Simulation summary

C at the Σ5 (210)[001] symmetric tilt grain boundary in fcc Rh, interstitial dopant, areal concentration 6.19×10¹⁸ m⁻² by PBEsol + Landauer transport (remark: the same calculation in r2SCAN missed its lab check on pure metals' clean boundaries) -> excess specific resistance relative to the clean boundary 0.251 fΩ m², AR 0.569 fΩ m², mean electron reflectance 57.2 %, areal Landauer conductance 1.005 ×10¹⁵ S/m²
HCOO(ads) → CO2(ads) + H(ads) on the W(110) surface by harmonic transition-state theory on RPBE//rev-vdW-DF2 -> log10 of the forward rate constant in s⁻¹ at 200 °C 10.2, log10 of the forward rate constant in s⁻¹ at 300 °C 10.8, log10 of the forward rate constant in s⁻¹ at 400 °C 11.2, base-10 logarithm of the per-site reverse rate constant in s⁻¹ at 300 °C and unit coverages 6.8
B ingress at the Si-terminated (111) face of TiSi2 (C54), axes a < b < c, 1.5 B atoms/nm², from its most stable site on the surface to that up to 2.15 Å deep by r2SCAN+rVV10 on rescaled rev-vdW-DF2 geometries (remark: not checked against measurements; the clean surface is partly reconstructed) -> overall activation barrier Ea (not ZPE-corrected) 0.94 eV
gaseous Ge(dmamp)2⁻, doublet, rearranged, anion of: bis(1-dimethylamino-2-methyl-2-propoxo)germanium by ωB97X-D3(BJ) (remark: the ion is at best metastable) -> ZPVE 10.860 eV
sapphire (alumina), vacancy–hydrogen complex (v_O–H_i), charge -3, C1 symmetry, local vibrational mode: the 3rd highest of 3, a bend or wag of H across its bonds to Al and Al by HSE06 at r2SCAN's lattice -> harmonic frequency 993 cm⁻¹
F-covered Cu(111) at a coverage of 27.3 F atoms/nm², starting from the clean surface, reaction HF(g) → F(surface) + 1/2 H2(g), simulation cell with a 0.66 nm² cross-section parallel to the surface by RPBE//r2SCAN+rVV10 (remark: r2SCAN+rVV10 missed its lab check; a rebuilt layer, which a real surface needn't reach) -> average reaction energy from zero to this coverage 0.51 eV
cubic dysprosium oxide, hydrogen-on-oxygen substitution (H_O), best-case growth conditions for incorporation, μ_H = -1.18 eV and μ_O = -6.32 eV with the elemental standard states as zero by r2SCAN with HSE06 band edges (remark: the guest's 4f shell is frozen; not checked against measurements) -> formation energy E_f of the defect with charge +1 for a Fermi level at the top of the valence band -3.89 eV, formation energy E_f of the defect with charge -1 for a Fermi level at the top of the valence band 5.92 eV, midgap formation energy -1.16 eV
free-standing monolayer 2H-MoS2 with O replacing S next to a vacancy of S in the opposite S plane by r2SCAN+rVV10 (remark: not checked against measurements) -> neutral formation energy from O2 gas and α-S 1.54 eV
bond-breaking step that turns adsorbed HfBr3 into adsorbed HfBr2 plus bromine adatom on Hf/N-terminated HfN(100) by RPBE//rev-vdW-DF2 (remark: the program warned about an electronic state) -> energy barrier for the surface reaction from the adsorbed initial state 0.29 eV
gas-phase dissociative electron attachment e⁻ + Si(OH)(OtBu)2 → Si(OH)(OtBu) + OtBu⁻ by B2GP-PLYP-D3(BJ)//ωB97X-D3(BJ) (remark: not checked against measurements) -> reaction threshold energy from thermochemistry at 0 K 1.18 eV
rutile-based superlattice of TiO2 and SiO2 layered parallel to the (110) plane, 1 and 1 cation planes in turn, stress-free, space group Pmm2, the ideal rutile cell's axes a ≤ b, single domain at 0 K and fixed strain by PBEsol (remark: the same calculation in r2SCAN+rVV10 missed its lab check; the cell is polar, so this may be a frozen ferroelectric's response; undoped rutile TiO2 comes out much too soft) -> average static dielectric constant 35.7, zero-frequency relative permittivity along the layer normal 26.2, total (electronic + ionic) dielectric constant along a 33.6, b-axis static k value 33.6, static dielectric constant along c 40.0
OH-functionalized amorphous SiO2 at 4.1 OH/nm², etch step (*O)3Si(OH) + H3PO4(g) → (*O)2Si(OH)(OPO(OH)2) + *OH (H3PO4 breaking the Si-O back bond), surface Si with pre-reaction bonds to O of 1.59, 1.62, 1.64 and 1.65 Å, of which the 1.65 Å one breaks, lateral cell area 1.45 nm² by rev-vdW-DF2//r2SCAN+rVV10 (remark: not checked against measurements; one patch of a glass that a learned potential made; one site of one small amorphous model; the surface is metastable, as it has a lower form) -> E_ads of the reactant (negative if bound) -1.38 eV, reaction energy from separated reactants to product -1.29 eV, product energy relative to the separated reactants at the best site found -1.61 eV
SiICH3* dissociation to CH3* and SiI* on the silicon-terminated hexagonal MoSi2(10-11) surface by rev-vdW-DF2 (remark: not checked against measurements) -> ΔE of reaction with adsorbates at infinite separation -0.14 eV
gas-phase reaction Si(CF3)(NMe2)3 → Si(CF3)(NMe2)2 + NMe2 by a collision-limit estimate on ωB97M(2)//PBE0-D3(BJ) (remark: not checked against measurements) -> log10 of the upper limit to the high-pressure-limit rate constant (s⁻¹) at 200 °C -26.2, log10 of the upper limit to the high-pressure-limit rate constant (s⁻¹) at 300 °C -18.1, log10 of the upper limit to the high-pressure-limit rate constant (s⁻¹) at 400 °C -12.5
melt-quenched amorphous InGaZnO4 (quench rate 270 K/ps), Ga atom (with a share of the trapped electrons; neighbours O at 1.90, 1.95 and 1.97 Å; nearest metal In at 2.76 Å; 1.08 Å from the defect) at an O vacancy (charge 0; the missing O was bonded to 2 In and 1 Ga; nearest metals Ga at 1.1 Å, In at 2.0 Å, In at 3.0 Å, Zn at 3.2 Å and In at 3.6 Å) by r2SCAN ΔSCF (remark: not checked against measurements; a learned potential made the glass; includes a lasting rearrangement of the glass) -> Ga 2p core-level binding energy shift relative to the Ga average in the defect-free film -0.57 eV
a proton bound to O at the 180° domain wall on (100) in polar orthorhombic (Pca21) Hf0.5Zr0.5O2, with the tetragonal pattern kept and the polar layers in register, cations ordered in planes that alternate along c, charge +1, defect at (0.25, 0.25, 0.25) of the non-polar parent's cell, 4-fold O site, one defect per 51 Å² of wall, wall moving with oxygen staying in its cation tetrahedron by HSE06 on r2SCAN+rVV10 geometries (remark: not checked against measurements; depends on the cell's width) -> ΔE‡ for motion of the undefected domain wall, same area of wall 0.297 eV
the gas-phase reaction CaEt2 → CaEt + Et by a collision-limit estimate on r2SCAN-D4//PBE0-D3(BJ) (remark: not checked against measurements) -> log10 of the upper limit to the high-pressure-limit rate constant (s⁻¹) at 200 °C 0.0, log10 of the upper limit to the high-pressure-limit rate constant (s⁻¹) at 300 °C 3.3, log10 of the upper limit to the high-pressure-limit rate constant (s⁻¹) at 400 °C 5.6
isolated neutral C–Ag atom pair, lowest electronic state identified by scalar-relativistic r2SCAN -> energy of the next electron configuration found above the lowest at 1.6 Å separation 0.25 eV, energy of the next electron configuration found above the lowest at 1.8 Å separation 0.26 eV
HCl attack on a Ge(OH)3-OGe(OH)3 cluster representing GeO2 with Ge–O bond rupture in aqueous medium, explicit solvation by 3 extra waters, 1 molar etchant in preassociated form, associative channel by LC-ωPBE-D3(BJ)/SMD//B3LYP-D4 (remark: this method missed its lab check) -> Gibbs energy of activation at 25 °C taken as the largest increase from the reactants or any preceding minimum 28.5 kJ/mol, log10 of the Eyring rate constant per bond (s⁻¹) at 25 °C and 1 M preassociated etchant 7.8
clean W(110) vs. a-Si3N4 bearing 4.3 NH2/nm² and 4.3 NH/nm², initial uptake of bis(cyclopentadienyl)dimethylhafnium after the inhibitor 3-hexyne (100 Pa; a full layer wherever it stays), precursor supplied at 10 Pa by transition-state theory on r2SCAN+rVV10 (no better than guessing on published processes) (remark: this method missed its lab check on sticking probabilities; first steps on ideal surfaces, not a film's selectivity; one patch of a glass that a learned potential made; the slab has a lower form; this approach missed its lab check on selectivity; uptake on W(110) may be too low) -> log10 uptake rate on W(110) minus log10 uptake rate on Si3N4 at 150 °C -28.5, log10 uptake rate on W(110) minus log10 uptake rate on Si3N4 at 250 °C -23.2, log10 uptake rate on W(110) minus log10 uptake rate on Si3N4 at 350 °C -20.0
anatase TiO2 with 2 In for Ti and 2 Sb for Ti in 8 formula units, lowest arrangement found, stress-free by HSE06 on r2SCAN+rVV10 geometries (remark: the same calculation in r2SCAN+rVV10 missed its lab check; these methods wrongly put other TiO2 phases below rutile) -> ΔE_tot w.r.t. the rutile-type phase 39.9 meV per formula unit
rutile-structured TiO2 with 2 aluminum substituted for titanium and 1 missing oxygen atom per 8 formula units, film orientation: (101), biaxial strain: -2%, space group: P1, configuration: lowest in energy found by HSE06 on r2SCAN+rVV10 geometries (remark: not checked against measurements) -> calculated bandgap 3.87 eV
bare Ru(0001) slab, reaction [C5H6O2]H* + Ru(dmpd)2 → [C5H6O2]Ru(dmpd)* + Hdmpd (Ru(dmpd)2 = bis(2,4-dimethylpentadienyl)ruthenium) at a full inhibitor layer of acetylacetone (enol) (bound by Hacac → C5H7O2* + ½ H2; 2.5 per nm²), less one molecule per cell,, cell footprint 1.57 nm² by r2SCAN+rVV10 (remark: not checked against measurements; from a constrained structure, not a true saddle) -> energy of the transition state with respect to the separated reactants 0.66 eV, activation energy from the adsorbed state 1.75 eV
fluorosilicate glass (SiOF) with 7% F (modelled as Si36F8O68), reaction Si-F + H2 → Si-H + HF of one molecule with one Si-F bond, at one 1.58 Å bond picked as typical, with the attacked Si bonded to F at 1.58, O at 1.61, O at 1.61 and O at 1.61 Å, and the leaving F to 1 Si, at the transition state by r2SCAN+rVV10 (remark: the glass is a bond-switching model) -> q_Bader(attacked Si) 3.22 e, atoms-in-molecules (AIM) net charge of the leaving fluorine -0.77 e, Bader charge q of the attacking H from the incoming molecule -0.51 e, QTAIM charge of the transferred H atom 0.49 e